Computed values

Pmc2₁ InGaN₂(010) [wurtzite (10-10)]/C2/c BiO₂(100) by r²SCAN+rVV10 → ideal work of separation 0.958 J/m², shortest interatomic distance across the interface 2.17 Å, interface dipole potential step ΔV 0.588 eV
R3̄c AlF₃(011̄2)/P4₂/mnm Bi₂MgO₆(100) by r²SCAN+rVV10 → ideal work of separation 1.48 J/m², shortest interatomic distance across the interface 1.90 Å, interface dipole potential step ΔV 2.74 eV
I-42d ZnSnP2(110) on Cmc21 Sr2Nb2O7(010) by r²SCAN+rVV10 → ideal work of separation 0.850 J/m², shortest interatomic distance across the interface 2.20 Å, interface dipole potential step ΔV 1.46 eV
Fm3̄m AgCl(100)/R3m KBrO₃(112̄0) by r²SCAN+rVV10 → ideal work of separation 0.397 J/m², shortest interatomic distance across the interface 2.36 Å, interface dipole potential step ΔV 0.536 eV
Pm3̄m TbZn(110)/Fm3̄m CaSe(100) by r²SCAN+rVV10 (remark: this method failed a lab check: work of separation) → ideal work of separation 0.793 J/m²
Y₂SiO₅(1̄11) covered by Os(0001) by r²SCAN+rVV10 (remark: this method failed a lab check: a work of adhesion's change between two substrates) → ideal work of separation 1.29 J/m², min(W_sep, 2γ_metal) 1.29 J/m², contact angle 130 deg
P4/nmm LaOF(100)/I4̄2d CuGaSe₂(110) by r²SCAN+rVV10 → ideal work of separation 1.21 J/m², shortest interatomic distance across the interface 1.87 Å, interface dipole potential step ΔV -2.77 eV
R-3m CuGaO2(01-12) on P4/ncc Sr3SiO5(101) by r²SCAN+rVV10 → ideal work of separation 1.46 J/m², shortest interatomic distance across the interface 1.84 Å, interface dipole potential step ΔV 1.08 eV
P6₃22 Ni₃N(0001)/F4̄3m AlSb(111)B, lattice match 2 by r²SCAN+rVV10 (remark: this method failed a lab check: work of separation) → ideal work of separation 2.97 J/m²
Fm3̄m Pt(111)/Fd3̄m Y₂Ti₂O₇(110) by r²SCAN+rVV10 (remark: this method failed a lab check: work of separation) → ideal work of separation 0.993 J/m²
Fm-3m SrCl2(111) on P63/mmc BN(0001) by r²SCAN+rVV10 → ideal work of separation 0.211 J/m², shortest interatomic distance across the interface 3.26 Å, interface dipole potential step ΔV 0.365 eV
F4̄3m CdSe(110)/Imma SiB₃(010) by r²SCAN+rVV10 → ideal work of separation 1.74 J/m², shortest interatomic distance across the interface 2.06 Å, interface dipole potential step ΔV -0.876 eV